DFT results

crystal; functional; result
insertion of AlCl into the H₃Si–NH₂ bond; CCSD(T) (Psi4, jul-cc-pV(D+d)Z); "prereactive complex binding energy 33.22 kJ mol⁻¹; insertion barrier height 72.24 kJ mol⁻¹; energy of reaction -107.30 kJ mol⁻¹"
B hopping along Si³⁺-Si³⁺-Se(for O) at a thick Si(001)/SiO2 interface, model G (entry 3: Si-Si 2.28 Å, Si-O-Si 126°); DFT-HSE06; "ΔE_f referenced to the same atom in the Si crystal 2.13 eV; energy change ΔE of the diffusion jump 0.853 eV; migration energy 1.93 eV"
a-Ti₀.₆₂(Si,Ge)0.38/Si₀.₅Ge₀.₅ contact sample no. 4 with S_Ge at film site no. 3 (8 Ti + 2 Si coordination); PET-MAD (a learned potential, unrelaxed); dopant segregation energy referenced to the bulk -2.12 eV
oxygen on Al(111) at +5% strain; BEEF-vdW (Quantum ESPRESSO, free layers: 2, k points: 12, layers: 6); "adsorption energy of atomic oxygen at 1/4 monolayer coverage -4.24 eV; differential O chemisorption energy (1/4 → 1/2 ML) -4.75 eV; differential adsorption energy of oxygen on going from 1/2 to 1 monolayer -5.26 eV; work-function change Δφ at 1/4 monolayer -0.13 eV; wavenumber of the perpendicular mode of adsorbed O at 1/4 ML 341 cm-1"
Σ7(123) Co GB (form 2) + P_i (site 1) + B_i (site 2) + B_i (site 3); r²SCAN (our DFT code, relaxing); "average segregation energy per defect -1.47 eV; γ_GB -1.49 J m⁻²; excess free volume 0.816 Å"
O hopping along O-Si⁴⁺-O in amorphous SiO2, model G (around 59: Si-O-Si 130° and 129°) at +5.0% strain; PET-MAD (a learned potential); "energy change ΔE of the diffusion jump -0.137 eV; migration energy 1.76 eV"
monolayer Nb/Mo(110) surface with adsorbed oxygen; r²SCAN (our DFT code); "adsorption energy of atomic oxygen at 1/4 monolayer coverage -5.01 eV; differential O chemisorption energy (1/4 → 1/2 ML) -4.52 eV; differential adsorption energy of oxygen on going from 1/2 to 1 monolayer -3.79 eV; work-function change Δφ at 1/4 monolayer -0.09 eV"
Si jump along O-Si⁴⁺-O around site 1 of the -3.0%-strained Si(001)/SiO₂ interface model B (Si-O-Si bond angles of 123° and 150°); r²SCAN (VASP, relaxed); "ΔE_f referenced to the same atom in the Si crystal 4.43 eV; energy change ΔE of the diffusion jump -0.842 eV"
chemisorbed oxygen on Ru(0001) dosed at 350 K with 1 L of O₂; kinetic Monte Carlo on the mean of r²SCAN and BEEF-vdW; oxygen coverage 0.12 ML
oxygen on a monolayer of Al on V on Ag(111) at -4.9% strain; PET-MAD (a learned potential); "adsorption energy of atomic oxygen at 1/4 monolayer coverage -5.29 eV; differential O chemisorption energy (1/4 → 1/2 ML) -5.30 eV; differential adsorption energy of oxygen on going from 1/2 to 1 monolayer -5.93 eV; wavenumber of the perpendicular mode of adsorbed O at 1/4 ML 385 cm-1"
oxygen on Pt_ML/Ir(111) exposed to 30 L O₂ at 400 K; kinetic Monte Carlo on r²SCAN (our DFT code); oxygen coverage 0.00 ML
(101̄2) grain boundary in Ru with interstitial O at site 1 and substitutional O at the tight site; PET-MAD (a learned potential); "average segregation energy per defect -1.42 eV; γ_GB -1.91 J m⁻²; excess free volume 0.905 Å"
S_Si in the film at the a-Ti₀.₅₀Si₀.₅₀/Si interface (wide sample 8, site 15, coordination: 6 Ti, 2 Si); DFT-r2SCAN; "volume increase due to the dopant 3.59 Å^3; residual energy (dopant removed) 0.0025 eV; absolute value of the volume change that persists after the dopant is removed 0.070 Å^3"
O* on the Os(0001)-supported Re monolayer with +6% applied strain; PET-MAD (a learned potential); "adsorption energy of atomic oxygen at 1/4 monolayer coverage -4.95 eV; differential O chemisorption energy (1/4 → 1/2 ML) -4.85 eV; differential adsorption energy of oxygen on going from 1/2 to 1 monolayer -4.08 eV; wavenumber of the perpendicular mode of adsorbed O at 1/4 ML 499 cm-1"
O on 2 ML Pb/Tl(0001) under +7% strain; PET-MAD (a learned potential); "adsorption energy of atomic oxygen at 1/4 monolayer coverage -2.63 eV; differential O chemisorption energy (1/4 → 1/2 ML) -2.68 eV; differential adsorption energy of oxygen on going from 1/2 to 1 monolayer -2.55 eV; wavenumber of the perpendicular mode of adsorbed O at 1/4 ML 215 cm-1"
Co Σ9(114) GB (model 2) with two interstitial C atoms at positions 1 and 3; PET-OMATPES (a learned potential); "average segregation energy per defect -0.619 eV; γ_GB 0.443 J m⁻²; excess free volume 0.359 Å"
H₃Si-OH reacting with HF + CH₃OH; OrbMol (a learned potential, on PBE0 structures); "activation energy -0.090 eV; reaction energy -0.436 eV"
insertion of AlH into the H₃Si–NH₂ bond; ωB97M-V (Psi4, def2-TZVPD); "prereactive complex binding energy 41.56 kJ mol⁻¹; energy of reaction -159.56 kJ mol⁻¹"
2-fold supercell of the Σ11(113) rhodium grain boundary with hydrogen in interstice 1 and silicon replacing the host atom at the tight site; PET-MAD (a learned potential); "average segregation energy per defect -0.155 eV; γ_GB 0.225 J m⁻²; excess free volume 0.727 Å"
a Σ13(320) grain boundary in Ir, second form; PET-MAD (a learned potential); "γ_GB 1.74 J m⁻²; excess free volume 0.422 Å"
O-doped Mo Σ9(114) grain boundary (O replacing Mo at the open site); PET-MAD (a learned potential); "average segregation energy per defect -2.58 eV; γ_GB -0.115 J m⁻²; excess free volume 0.463 Å"
Ge moving between two O atoms bonded to the same Si⁴⁺ at the Si(110)/SiO₂ interface (model A, around site 1, with Si–O–Si angles of 125° and 138°); PET-MAD (a learned potential); "ΔE_f referenced to the same atom in the Si crystal 4.14 eV; energy change ΔE of the diffusion jump 0.454 eV"
atomic oxygen on a +0.5% strained Sr(111) surface; PET-MAD (a learned potential); "adsorption energy of atomic oxygen at 1/4 monolayer coverage -6.63 eV; differential O chemisorption energy (1/4 → 1/2 ML) -6.37 eV; differential adsorption energy of oxygen on going from 1/2 to 1 monolayer -5.95 eV; wavenumber of the perpendicular mode of adsorbed O at 1/4 ML 233 cm-1"
Σ7(123) GB in Mo; r²SCAN (VASP, on a learned potential's structure, coarse mesh); γ_GB 2.04 J m⁻²